Computed values

We ran DFT-r2SCAN on Al4CuPt3Sr2 (#115) and found that its shear modulus is 22.3 GPa and its universal anisotropy index is 0.45.